Relaxed structures from a DFT study of interstitial Cr in Al8SbAs7 (F-43m)

They can include metastable forms and reference structures, such as a clean host or a free molecule. Learned potentials proposed many of the starting structures, and made any amorphous part.

A periodic cell (Al32As28CrSb4, charge +2, net moment 4 μB), relaxed in HSE06:
65
Lattice="0 11.485 0 -11.485 0 0 0 0 11.485" pbc="T T T"
As -2.856 2.86 0.002
Sb -5.749 5.732 0.045
As -8.621 8.625 0.002
Al -4.295 1.426 1.411
Al -7.349 4.134 1.423
Al -1.422 4.295 1.409
Al -10.056 7.187 1.411
Al -4.122 7.357 1.406
Al -7.186 10.058 1.409
Al -10.013 1.468 1.508
Al -1.465 10.017 1.504
As -2.877 0.006 2.866
As -5.732 2.886 2.872
As -0.004 2.878 2.868
As -8.598 5.749 2.873
As -2.885 5.731 2.869
Cr -5.721 5.761 2.881
As -11.475 8.605 2.866
As -5.751 8.594 2.869
As -8.602 11.477 2.868
Al -1.407 1.405 4.296
Al -7.251 1.489 4.264
Al -9.993 4.23 4.264
Al -1.488 7.251 4.26
Al -4.23 9.992 4.26
Al -10.076 10.075 4.296
Al -4.181 4.175 4.408
Al -7.308 7.299 4.409
As -11.481 0 5.742
As -8.622 2.859 5.75
As -5.737 5.744 5.661
Sb 0 5.739 5.734
As -2.856 8.625 5.744
Sb -5.742 11.482 5.733
As -2.8 2.796 5.808
As -8.685 8.681 5.808
Al -7.187 4.295 7.146
Al -4.291 7.191 7.145
Al -10.058 1.423 7.179
Al -1.423 10.059 7.174
Al -4.266 1.469 7.263
Al -1.471 4.26 7.263
Al -10.013 7.215 7.264
Al -7.221 10.011 7.263
As -8.613 0.009 8.614
As -11.472 2.868 8.614
As -5.747 2.897 8.613
As -8.584 5.734 8.613
As -2.892 5.75 8.61
As -5.731 8.59 8.61
As -0.003 8.62 8.611
As -2.862 11.478 8.61
Al -7.163 1.417 10.031
Al -1.484 1.488 9.983
Al -4.223 4.23 10.008
Al -10.064 4.318 10.03
Al -1.41 7.161 10.023
Al -7.251 7.258 10.008
Al -9.994 9.997 9.983
Al -4.32 10.072 10.023
As -8.673 2.808 11.425
As -2.798 8.683 11.408
Sb -11.48 0.001 11.472
As -5.739 0.001 11.48
As -11.481 5.743 11.479

A periodic cell (Al32As28CrSb4, charge +1, net moment 5 μB), relaxed in HSE06:
65
Lattice="0 11.485 0 -11.485 0 0 0 0 11.485" pbc="T T T"
Sb -11.48 0.017 0.007
As -5.742 0.024 0.001
As -2.877 2.889 0.013
Sb -5.75 5.771 0.009
Al -4.317 1.451 1.437
Al -1.439 4.326 1.434
Al -10.05 7.202 1.368
Al -7.17 10.081 1.429
Al -10.002 1.517 1.501
Al -7.196 4.207 1.455
Al -4.248 7.249 1.501
Al -1.565 10.06 1.452
As -8.566 5.739 2.825
As -0.032 8.69 2.817
As -8.602 0.031 2.86
As -2.886 0.038 2.89
As -5.731 2.883 2.889
As -0.013 2.896 2.874
As -2.869 5.752 2.874
As -5.735 8.649 2.86
Al -7.242 1.518 4.26
Al -1.432 1.454 4.319
Al -10.004 4.251 4.263
Al -4.311 4.334 4.319
Cr -10.04 7.232 4.297
Al -7.109 7.202 4.309
Al -1.512 7.246 4.261
Al -4.248 10.008 4.26
Al -10.048 10.141 4.308
Sb -5.749 0.016 5.739
As -2.896 2.87 5.74
As -0.01 0.026 5.754
As -8.615 2.896 5.757
Sb -0.099 5.664 5.843
As -5.739 5.756 5.755
As -2.868 8.634 5.756
As -8.559 8.689 5.776
Al -10.06 1.454 7.175
Al -4.268 1.497 7.25
Al -7.175 4.326 7.183
Al -4.311 7.192 7.176
Al -1.439 10.074 7.182
Al -1.593 4.175 7.337
Al -10.003 7.246 7.256
Al -7.193 10.06 7.309
As -8.631 0.038 8.63
As -2.877 0.01 8.62
As -11.48 2.87 8.64
As -5.755 2.888 8.621
As -8.616 5.752 8.613
As -2.897 5.771 8.641
As -5.73 8.621 8.628
As -0.013 8.634 8.612
Al -1.506 1.498 10.011
Al -4.269 4.26 10.012
Al -7.243 7.249 9.991
Al -10.001 10.007 9.991
Al -7.178 1.451 10.062
Al -10.06 4.334 10.056
Al -1.432 7.192 10.055
Al -4.316 10.073 10.06
As -8.63 2.882 11.474
As -0.011 5.756 11.483
As -8.602 8.649 11.479
As -2.885 8.621 11.473

A periodic cell (Al32As28CrSb4, net moment 4 μB), relaxed in HSE06:
65
Lattice="0 11.485 0 -11.485 0 0 0 0 11.485" pbc="T T T"
As -5.738 0.001 0.002
As -11.48 5.743 0.002
Al -4.291 1.437 1.428
Al -7.326 4.155 1.429
Al -1.436 4.291 1.429
Al -10.044 7.191 1.428
Al -4.158 7.323 1.422
Al -7.19 10.045 1.429
Al -9.997 1.485 1.513
Al -1.487 9.995 1.511
As -2.872 0.01 2.868
As -5.721 2.871 2.871
As -0.003 2.876 2.868
Cr -5.745 5.738 2.883
As -2.869 5.734 2.865
As -8.611 5.761 2.872
As -11.471 8.609 2.868
As -5.747 8.612 2.865
As -8.605 11.478 2.868
Al -7.25 1.502 4.245
Al -9.979 4.231 4.245
Al -1.501 7.25 4.243
Al -4.231 9.981 4.243
Al -1.421 1.42 4.295
Al -10.061 10.06 4.295
Al -4.198 4.197 4.389
Al -7.285 7.284 4.39
As -11.48 0.001 5.74
As -8.609 2.872 5.748
Sb -11.484 5.74 5.727
As -5.738 5.744 5.725
As -2.863 8.618 5.747
Sb -5.741 11.483 5.727
As -2.812 2.813 5.798
As -8.669 8.669 5.798
Al -10.046 1.435 7.178
Al -7.182 4.299 7.174
Al -4.297 7.185 7.172
Al -1.434 10.047 7.177
Al -4.258 1.472 7.26
Al -1.475 4.254 7.263
Al -10.009 7.223 7.261
Al -7.227 10.006 7.263
As -8.613 0.014 8.615
As -11.467 2.868 8.615
As -5.746 2.877 8.609
As -8.604 5.736 8.609
As -2.873 5.753 8.61
As -5.728 8.608 8.61
As -0.006 8.62 8.611
As -2.862 11.475 8.611
Al -7.167 1.422 10.034
Al -1.492 1.494 9.982
Al -4.227 4.228 9.979
Al -10.06 4.315 10.034
Al -1.42 7.166 10.031
Al -7.253 7.255 9.979
Al -9.987 9.989 9.982
Al -4.316 10.062 10.031
As -8.66 2.821 11.425
As -2.819 8.662 11.419
As -2.861 2.868 11.482
Sb -5.741 5.741 11.466
As -8.613 8.621 11.482
Sb -11.482 11.484 11.484

A periodic cell (Al32As28CrSb4, charge +4, net moment 2 μB), relaxed in HSE06 with forces of up to 0.10 eV/Å left:
65
Lattice="0 11.485 0 -11.485 0 0 0 0 11.485" pbc="T T T"
As -2.841 2.813 0.04
As -8.624 8.624 0.028
Sb -0.008 11.477 0.03
Al -4.309 1.298 1.446
Cr -4.275 4.328 1.43
Al -1.287 4.303 1.439
Al -10.049 7.162 1.435
Al -7.155 10.05 1.43
Al -9.964 1.531 1.513
Al -7.318 4.253 1.5
Al -4.224 7.329 1.508
Al -1.511 9.978 1.51
As -11.452 8.632 2.845
As -5.75 2.831 2.882
As -11.473 2.851 2.907
As -2.837 5.712 2.91
As -8.621 5.761 2.886
As -5.765 8.611 2.891
As -8.618 11.446 2.867
As -2.853 11.472 2.9
Al -1.42 1.411 4.327
Al -7.308 1.501 4.295
Al -9.981 4.259 4.256
Al -7.185 7.17 4.323
Al -1.42 7.345 4.296
Al -4.23 9.98 4.251
Al -10.062 10.052 4.335
Al -4.307 4.311 4.424
As -2.859 2.848 5.747
Sb -0.021 5.724 5.735
As -8.617 8.609 5.729
As -11.483 11.483 5.748
Sb -5.755 11.464 5.733
As -8.633 2.891 5.77
As -5.76 5.752 5.753
As -2.891 8.614 5.762
Al -10.056 1.42 7.17
Al -7.177 4.323 7.168
Al -1.507 4.257 7.246
Al -4.321 7.165 7.169
Al -10.007 7.258 7.22
Al -7.27 9.995 7.234
Al -1.417 10.049 7.16
Al -4.241 1.533 7.253
As -8.619 0.017 8.613
As -11.455 2.901 8.591
As -5.785 2.867 8.625
As -8.632 5.726 8.598
As -2.87 5.768 8.618
As -5.712 8.647 8.579
As -0.019 8.615 8.614
As -2.894 11.453 8.602
Al -7.331 7.371 9.847
Al -1.431 1.471 9.875
Al -4.213 4.229 9.911
Al -9.987 9.995 9.955
Al -7.188 1.409 10.064
Al -10.051 4.319 10.063
Al -1.419 7.178 10.054
Al -4.326 10.049 10.067
Sb -5.846 5.809 11.435
As -8.617 2.862 11.463
As -11.467 5.76 11.47
As -2.859 8.617 11.46
As -5.757 11.468 11.475

A periodic cell (Al32As28CrSb4, charge +4, net moment 4 μB), relaxed in HSE06 with forces of up to 0.10 eV/Å left:
65
Lattice="0 11.485 0 -11.485 0 0 0 0 11.485" pbc="T T T"
As -2.852 2.813 0.035
As -8.622 8.617 0.03
Sb -0.033 11.479 0.011
Al -1.308 4.309 1.439
Cr -4.265 4.362 1.384
Al -10.055 7.16 1.436
Al -7.161 10.056 1.433
Al -4.321 1.313 1.455
Al -9.942 1.512 1.512
Al -7.306 4.236 1.511
Al -4.212 7.323 1.521
Al -1.514 9.974 1.514
As -11.456 8.63 2.846
As -5.738 2.844 2.898
As -0.007 2.839 2.898
As -2.847 5.711 2.937
As -8.619 5.761 2.882
As -5.769 8.608 2.883
As -8.625 11.451 2.863
As -2.862 11.471 2.898
Al -9.951 4.244 4.248
Al -1.434 1.406 4.338
Al -7.293 1.467 4.287
Al -7.178 7.168 4.327
Al -1.431 7.353 4.295
Al -4.24 9.983 4.256
Al -10.063 10.057 4.327
Al -4.322 4.292 4.431
Sb -5.749 0 5.732
Sb -0.024 5.723 5.736
As -8.613 8.619 5.722
As -11.483 11.482 5.748
As -2.862 2.847 5.758
As -8.626 2.876 5.764
As -5.758 5.752 5.76
As -2.893 8.621 5.768
Al -10.06 1.421 7.169
Al -4.245 1.502 7.25
Al -7.17 4.312 7.166
Al -4.319 7.167 7.173
Al -9.968 7.274 7.232
Al -7.254 10.008 7.224
Al -1.425 10.067 7.166
Al -1.511 4.243 7.253
As -8.612 0.023 8.607
As -11.455 2.901 8.594
As -5.776 2.865 8.618
As -8.631 5.713 8.602
As -2.865 5.772 8.616
As -0.025 8.621 8.615
As -5.713 8.653 8.575
As -2.896 11.463 8.611
Al -7.334 7.388 9.837
Al -1.434 1.473 9.882
Al -4.214 4.228 9.905
Al -9.954 10.002 9.967
Al -7.177 1.416 10.06
Al -10.058 4.313 10.068
Al -1.419 7.175 10.057
Al -4.322 10.056 10.066
Sb -5.869 5.811 11.416
As -8.618 2.862 11.461
As -11.473 5.757 11.474
As -2.864 8.612 11.458
As -5.757 11.47 11.478

A periodic cell (Al32As28CrSb4, charge +3, net moment 3 μB), relaxed in DD-RSH-CAM:
65
Lattice="0 11.485 0 -11.485 0 0 0 0 11.485" pbc="T T T"
As -2.906 2.853 0.016
As -0.022 5.717 0.047
As -8.628 8.577 0.015
As -5.765 11.459 0.044
Al -4.32 1.417 1.439
Al -9.89 1.589 1.351
Al -1.468 4.27 1.435
Al -10.065 7.166 1.439
Al -1.62 9.869 1.365
Al -7.208 10.013 1.435
Al -7.23 4.253 1.53
Al -4.292 7.188 1.536
Cr 0 11.476 2.849
As -5.756 2.834 2.883
As -0.041 2.763 2.893
As -8.651 5.725 2.883
As -2.877 5.705 2.891
As -5.777 8.599 2.89
As -0.01 8.668 2.887
As -8.709 11.439 2.893
As -2.825 11.47 2.889
Al -7.279 1.508 4.272
Al -9.979 4.2 4.271
Al -4.361 4.31 4.318
Al -7.173 7.118 4.318
Al -1.534 7.253 4.27
Al -4.234 9.946 4.271
Al -1.563 1.486 4.507
Al -9.99 9.922 4.51
Sb -0.037 5.706 5.703
Sb -5.776 11.443 5.706
As -8.638 2.844 5.783
As -2.97 2.914 5.824
As -5.765 5.716 5.763
As -8.567 8.51 5.825
As -2.901 8.58 5.787
As -0.028 11.454 5.802
Al -10.063 1.418 7.215
Al -7.191 4.291 7.188
Al -4.342 7.139 7.199
Al -1.474 10.006 7.217
Al -4.303 1.462 7.273
Al -1.505 4.261 7.271
Al -10.023 7.177 7.272
Al -7.223 9.976 7.273
As -5.78 2.849 8.625
As -0.014 2.861 8.623
As -8.633 5.701 8.626
As -2.898 5.726 8.629
As -5.755 8.583 8.629
As -0.038 8.569 8.634
As -2.911 11.443 8.635
As -8.621 11.467 8.624
Al -1.548 1.526 9.978
Al -4.268 4.228 9.997
Al -7.254 7.214 9.996
Al -9.959 9.934 9.978
Al -7.16 1.384 10.053
Al -10.098 4.322 10.054
Al -1.449 7.11 10.066
Al -4.372 10.033 10.066
As -8.548 2.933 11.405
As -2.973 8.508 11.431
Sb -0.039 11.442 11.412
Sb -5.77 5.711 11.482

A periodic cell (Al32As28CrSb4, charge +2, net moment 4 μB), relaxed in DD-RSH-CAM:
65
Lattice="0 11.485 0 -11.485 0 0 0 0 11.485" pbc="T T T"
As -2.858 2.863 0.001
Sb -5.745 5.736 0.033
As -8.619 8.623 0.001
Al -4.294 1.427 1.41
Al -7.351 4.131 1.413
Al -1.423 4.295 1.409
Al -10.056 7.188 1.41
Al -4.12 7.36 1.395
Al -7.186 10.058 1.409
Al -10.014 1.467 1.509
Al -1.464 10.018 1.505
As -2.877 0.006 2.866
As -5.732 2.883 2.874
As -0.005 2.878 2.868
As -8.601 5.749 2.874
As -2.882 5.732 2.87
Cr -5.725 5.757 2.887
As -11.475 8.605 2.866
As -5.749 8.597 2.87
As -8.602 11.477 2.868
Al -1.405 1.403 4.295
Al -7.252 1.489 4.265
Al -9.994 4.229 4.265
Al -1.488 7.251 4.26
Al -4.231 9.992 4.26
Al -10.078 10.077 4.295
Al -4.171 4.166 4.419
Al -7.317 7.309 4.419
As -11.481 0 5.743
As -5.738 5.744 5.667
Sb 0 5.74 5.732
As -2.856 8.625 5.744
Sb -5.741 11.482 5.732
As -2.793 2.788 5.815
As -8.623 2.859 5.75
As -8.693 8.688 5.815
Al -7.188 4.293 7.148
Al -4.291 7.191 7.146
Al -10.058 1.423 7.18
Al -1.423 10.058 7.175
Al -4.269 1.466 7.265
Al -1.468 4.262 7.265
Al -10.015 7.212 7.266
Al -7.22 10.014 7.264
As -8.613 0.01 8.615
As -11.472 2.868 8.615
As -5.747 2.895 8.611
As -8.585 5.734 8.611
As -2.891 5.751 8.608
As -5.731 8.591 8.608
As -0.003 8.62 8.611
As -2.862 11.478 8.611
Al -7.162 1.416 10.029
Al -1.486 1.489 9.984
Al -4.227 4.232 10.003
Al -10.065 4.32 10.029
Al -1.41 7.16 10.022
Al -7.249 7.254 10.003
Al -9.992 9.996 9.984
Al -4.321 10.072 10.022
As -8.677 2.804 11.42
As -2.792 8.689 11.403
Sb -11.48 0.002 11.472
As -5.738 0 11.481
As -11.481 5.743 11.48

A periodic cell (Al32As28CrSb4, charge +1, net moment 5 μB), relaxed in DD-RSH-CAM:
65
Lattice="0 11.485 0 -11.485 0 0 0 0 11.485" pbc="T T T"
Sb -11.479 0.018 0.006
As -5.741 0.025 0
As -2.877 2.888 0.013
Sb -5.75 5.771 0.008
Al -4.317 1.451 1.437
Al -1.44 4.326 1.434
Al -10.051 7.202 1.364
Al -7.169 10.082 1.428
Al -1.567 10.062 1.45
Al -10.001 1.518 1.501
Al -7.194 4.204 1.452
Al -4.247 7.25 1.501
As -8.562 5.734 2.821
As -0.036 8.694 2.814
As -8.6 0.032 2.859
As -2.886 0.039 2.889
As -5.729 2.882 2.889
As -0.014 2.895 2.874
As -2.87 5.751 2.873
As -5.734 8.65 2.859
Al -7.242 1.518 4.259
Al -1.433 1.455 4.319
Al -10.004 4.248 4.263
Al -4.311 4.333 4.319
Cr -10.041 7.229 4.299
Al -7.105 7.202 4.31
Al -1.516 7.246 4.261
Al -4.247 10.008 4.26
Al -10.049 10.145 4.308
Sb -5.748 0.017 5.738
As -2.897 2.869 5.739
As -0.011 0.028 5.755
As -8.615 2.895 5.758
Sb -0.105 5.659 5.848
As -5.737 5.755 5.756
As -2.869 8.635 5.757
As -8.555 8.693 5.781
Al -10.06 1.455 7.176
Al -4.268 1.497 7.25
Al -7.175 4.326 7.183
Al -4.311 7.192 7.177
Al -1.44 10.075 7.183
Al -1.596 4.172 7.34
Al -10.004 7.245 7.261
Al -7.191 10.062 7.311
As -8.63 0.04 8.63
As -2.877 0.011 8.621
As -11.48 2.869 8.641
As -5.755 2.888 8.621
As -8.615 5.751 8.614
As -2.898 5.771 8.642
As -5.728 8.621 8.629
As -0.013 8.635 8.613
Al -1.506 1.498 10.011
Al -4.269 4.26 10.012
Al -7.242 7.25 9.991
Al -10.001 10.008 9.991
Al -7.178 1.451 10.062
Al -10.06 4.333 10.056
Al -1.433 7.192 10.055
Al -4.316 10.072 10.06
As -8.63 2.882 11.473
As -0.012 5.755 11.481
As -8.601 8.65 11.478
As -2.885 8.621 11.472

A periodic cell (Al32As28CrSb4, net moment 4 μB), relaxed in DD-RSH-CAM:
65
Lattice="0 11.485 0 -11.485 0 0 0 0 11.485" pbc="T T T"
As -5.738 0.001 0.002
As -11.48 5.743 0.002
Al -4.292 1.437 1.428
Al -7.326 4.155 1.425
Al -1.436 4.292 1.429
Al -10.045 7.19 1.429
Al -4.157 7.325 1.416
Al -7.189 10.046 1.429
Al -9.997 1.485 1.513
Al -1.486 9.995 1.512
As -2.872 0.011 2.868
As -5.722 2.868 2.872
As -0.004 2.876 2.868
Cr -5.743 5.739 2.884
As -2.866 5.735 2.865
As -8.613 5.759 2.872
As -11.471 8.61 2.868
As -5.747 8.615 2.865
As -8.605 11.477 2.867
Al -7.252 1.502 4.245
Al -9.98 4.23 4.245
Al -1.501 7.252 4.243
Al -4.23 9.98 4.243
Al -1.42 1.42 4.295
Al -10.062 10.061 4.295
Al -4.198 4.197 4.394
Al -7.285 7.283 4.395
As -11.48 0.001 5.74
As -8.61 2.871 5.75
As -5.738 5.743 5.735
Sb 0.001 5.74 5.726
As -2.863 8.618 5.747
Sb -5.741 11.482 5.726
As -2.81 2.811 5.799
As -8.671 8.671 5.799
Al -10.047 1.435 7.178
Al -7.184 4.298 7.177
Al -4.296 7.185 7.174
Al -1.434 10.048 7.177
Al -4.258 1.472 7.26
Al -1.475 4.254 7.263
Al -10.01 7.223 7.26
Al -7.228 10.007 7.263
As -8.614 0.014 8.615
As -11.467 2.868 8.615
As -5.746 2.876 8.609
As -8.606 5.735 8.609
As -2.871 5.754 8.61
As -5.728 8.61 8.61
As -0.006 8.62 8.611
As -2.861 11.476 8.611
Al -7.167 1.421 10.034
Al -1.493 1.495 9.983
Al -4.226 4.227 9.976
Al -10.061 4.314 10.034
Al -1.419 7.166 10.031
Al -7.254 7.256 9.976
Al -9.986 9.988 9.983
Al -4.316 10.063 10.031
As -8.662 2.819 11.424
As -2.816 8.666 11.416
Sb -11.482 -0.001 11.483
As -2.861 2.869 11.483
Sb -5.74 5.741 11.457
As -8.613 8.62 11.483

A periodic cell (Al32As28CrSb4, charge +4, net moment 2 μB), relaxed in DD-RSH-CAM with forces of up to 0.11 eV/Å left:
65
Lattice="0 11.485 0 -11.485 0 0 0 0 11.485" pbc="T T T"
As -2.829 2.818 0.005
As -8.627 8.632 0.027
Sb -0.015 11.477 0.028
Al -4.304 1.3 1.439
Al -1.286 4.306 1.438
Al -10.05 7.166 1.43
Al -7.159 10.053 1.433
Al -9.964 1.524 1.502
Al -7.319 4.262 1.486
Cr -4.27 4.3 1.46
Al -4.247 7.322 1.491
Al -1.509 9.976 1.505
As -11.45 8.633 2.845
As -11.48 2.843 2.905
As -5.776 2.831 2.897
As -2.829 5.742 2.913
As -8.621 5.768 2.884
As -5.768 8.617 2.902
As -8.632 11.452 2.858
As -2.851 11.474 2.902
Al -9.976 4.257 4.24
Al -1.418 1.408 4.336
Al -7.32 1.471 4.29
Al -7.186 7.171 4.332
Al -1.425 7.338 4.277
Al -4.222 9.979 4.251
Al -10.061 10.053 4.33
Al -4.301 4.311 4.435
Sb -0.021 5.727 5.743
As -8.619 8.615 5.732
Sb -5.755 11.482 5.738
As -2.853 2.845 5.752
As -8.637 2.891 5.771
As -5.758 5.751 5.76
As -2.881 8.61 5.772
As -11.479 11.478 5.753
Al -10.058 1.418 7.172
Al -7.171 4.317 7.174
Al -1.505 4.25 7.248
Al -4.323 7.165 7.178
Al -10 7.252 7.217
Al -7.263 9.998 7.231
Al -1.417 10.051 7.169
Al -4.227 1.511 7.253
As -8.616 0.017 8.613
As -11.45 2.901 8.592
As -5.776 2.852 8.617
As -8.631 5.728 8.596
As -2.865 5.767 8.614
As -5.719 8.648 8.583
As -0.012 8.611 8.618
As -2.883 11.451 8.613
Al -1.426 1.472 9.881
Al -4.242 4.254 9.912
Al -7.335 7.365 9.856
Al -9.987 10.003 9.961
Al -7.186 1.412 10.062
Al -10.048 4.319 10.059
Al -1.422 7.176 10.056
Al -4.323 10.049 10.066
Sb -5.853 5.832 11.41
As -8.619 2.864 11.46
As -11.463 5.76 11.468
As -2.862 8.617 11.463
As -5.758 11.467 11.476

A periodic cell (Al32As28CrSb4, charge +4, net moment 4 μB), relaxed in DD-RSH-CAM:
65
Lattice="0 11.485 0 -11.485 0 0 0 0 11.485" pbc="T T T"
As -2.836 2.814 0.019
As -8.622 8.62 0.021
Sb -0.035 11.478 0.013
Cr -4.262 4.345 1.381
Al -1.297 4.31 1.433
Al -10.051 7.168 1.433
Al -7.161 10.056 1.432
Al -4.319 1.314 1.454
Al -9.946 1.512 1.507
Al -7.305 4.245 1.504
Al -4.235 7.321 1.507
Al -1.512 9.977 1.51
As -11.454 8.63 2.847
As -5.757 2.839 2.912
As -0.005 2.84 2.9
As -2.833 5.733 2.945
As -8.62 5.764 2.879
As -5.768 8.609 2.884
As -8.624 11.452 2.861
As -2.857 11.472 2.897
Al -9.946 4.246 4.245
Al -1.428 1.403 4.341
Al -7.299 1.466 4.292
Al -7.178 7.17 4.325
Al -1.425 7.348 4.295
Al -4.239 9.985 4.251
Al -10.064 10.059 4.324
Al -4.32 4.293 4.434
Sb -0.023 5.711 5.742
As -8.614 8.621 5.723
Sb -5.74 11.482 5.728
As -2.856 2.846 5.755
As -8.627 2.876 5.77
As -5.759 5.754 5.76
As -2.887 8.616 5.766
As -11.481 11.477 5.753
Al -10.064 1.422 7.175
Al -4.246 1.508 7.25
Al -7.164 4.313 7.169
Al -4.319 7.168 7.172
Al -9.969 7.28 7.233
Al -7.246 10.011 7.223
Al -1.431 10.068 7.17
Al -1.514 4.244 7.258
As -8.616 0.015 8.606
As -11.461 2.897 8.598
As -5.772 2.86 8.616
As -8.636 5.712 8.593
As -2.867 5.77 8.613
As -5.718 8.647 8.577
As -0.028 8.618 8.619
As -2.897 11.462 8.61
Al -1.437 1.469 9.895
Al -4.225 4.237 9.911
Al -7.33 7.373 9.854
Al -9.963 10.01 9.984
Al -7.179 1.416 10.056
Al -10.059 4.313 10.066
Al -1.427 7.17 10.062
Al -4.323 10.055 10.066
Sb -5.872 5.811 11.395
As -8.619 2.861 11.459
As -11.464 5.761 11.472
As -2.867 8.613 11.461
As -5.758 11.472 11.476

A periodic cell (Al32As28CrSb4, charge +1, net moment 5 μB), relaxed in DD-RSH-CAM:
65
Lattice="0 11.485 0 -11.485 0 0 0 0 11.485" pbc="T T T"
As -5.727 0.006 0.009
As -2.846 2.847 0.026
As -8.611 2.872 0.009
As -0.003 5.731 0.012
As -2.866 8.615 0.005
Sb -11.475 11.475 0.023
Al -4.311 1.433 1.45
Al -1.433 4.31 1.449
Al -9.987 1.493 1.507
Al -7.224 4.225 1.505
Al -10.119 7.175 1.461
Cr -7.192 7.189 1.487
Al -4.216 7.225 1.504
Al -1.493 9.986 1.508
Al -7.175 10.124 1.459
As -8.624 0.008 2.905
As -2.855 0.017 2.875
As -5.727 2.872 2.893
As -0.016 2.856 2.877
As -2.87 5.727 2.894
As -0.005 8.624 2.905
As -5.7 8.667 2.941
As -8.672 5.697 2.953
Al -1.427 1.425 4.335
Al -7.225 1.493 4.269
Al -10.04 4.17 4.323
Al -4.305 4.303 4.335
Al -1.494 7.226 4.268
Al -4.175 10.034 4.314
Al -10.056 10.055 4.338
Al -7.178 7.176 4.402
As -8.594 2.855 5.783
As -2.865 2.866 5.752
Sb -11.478 5.745 5.76
As -5.73 5.732 5.77
As -8.623 8.624 5.772
As -2.855 8.598 5.78
As -11.482 11.483 5.765
Sb -5.741 11.476 5.758
Al -10.052 1.424 7.196
Al -4.238 1.476 7.242
Al -1.477 4.236 7.244
Al -7.167 4.31 7.2
Al -4.31 7.168 7.197
Al -1.426 10.05 7.195
Al -9.986 7.226 7.261
Al -7.226 9.986 7.26
As -8.592 0.016 8.623
As -5.742 2.849 8.615
As -11.471 2.865 8.631
As -8.613 5.727 8.637
As -2.845 5.75 8.612
As -5.724 8.615 8.634
As -0.011 8.598 8.624
As -2.862 11.475 8.63
Al -4.156 4.161 9.925
Al -10.028 10.033 9.946
Al -1.474 1.474 10.005
Al -7.222 7.224 9.983
Al -7.167 1.433 10.078
Al -10.053 4.302 10.071
Al -1.43 7.167 10.077
Al -4.301 10.053 10.068
Sb -5.646 5.657 11.412
As -8.655 8.662 11.471

A periodic cell (Al32As28CrSb4, charge +1, atomic moments summing to 3.7 μB), relaxed in r2SCAN with forces of up to 0.12 eV/Å left:
65
Lattice="0 11.485 0 -11.485 0 0 0 0 11.485" pbc="T T T"
As -5.729 0.002 0.011
As -2.848 2.849 0.031
As -8.607 2.876 0.009
As -0.001 5.737 0.013
As -2.87 8.611 0.008
Sb -11.474 11.473 0.021
Al -1.429 4.312 1.448
Al -4.313 1.43 1.45
Al -9.982 1.497 1.507
Al -7.227 4.23 1.509
Al -10.115 7.177 1.463
Cr -7.192 7.19 1.495
Al -4.222 7.226 1.506
Al -1.496 9.983 1.51
Al -7.177 10.121 1.461
As -8.626 0.006 2.904
As -2.853 0.017 2.876
As -5.726 2.877 2.89
As -0.015 2.854 2.875
As -8.666 5.707 2.948
As -2.875 5.726 2.89
As -0.005 8.624 2.903
As -5.709 8.664 2.935
Al -1.426 1.425 4.338
Al -7.229 1.499 4.259
Al -10.031 4.168 4.314
Al -4.306 4.305 4.335
Al -1.499 7.228 4.259
Al -4.173 10.027 4.306
Al -10.056 10.053 4.338
Al -7.177 7.178 4.397
As -8.592 2.855 5.783
As -2.867 2.866 5.752
Sb -11.476 5.748 5.755
As -5.733 5.734 5.77
As -8.622 8.622 5.77
As -2.854 8.597 5.779
As -11.481 11.479 5.766
Sb -5.745 11.477 5.752
Al -10.052 1.425 7.196
Al -4.236 1.477 7.244
Al -1.477 4.233 7.244
Al -7.167 4.311 7.201
Al -4.31 7.168 7.197
Al -1.425 10.048 7.197
Al -9.98 7.227 7.264
Al -7.227 9.981 7.262
As -8.591 0.015 8.622
As -5.743 2.849 8.617
As -11.47 2.866 8.633
As -8.612 5.726 8.642
As -2.846 5.748 8.612
As -5.723 8.614 8.638
As -0.008 8.595 8.626
As -2.863 11.473 8.631
Al -4.154 4.159 9.925
Al -10.018 10.024 9.945
Al -1.479 1.48 10.002
Al -7.228 7.229 9.984
Al -7.167 1.432 10.079
Al -10.054 4.302 10.074
Al -1.432 7.167 10.077
Al -4.3 10.052 10.07
Sb -5.654 5.66 11.412
As -8.65 8.656 11.483
